Calculated properties

Ag$_2$Au$_3$CuSn$_2$ (Pn$\bar{3}$m)
functional: r2SCAN
volume: 18.5 Å³ per atom

SSe$_2$Zn$_3$ (P3m1), (11$\bar{2}$0) facet, 4.0 Å thick film
functional: PBE
ionization potential (IP): 5.92 eV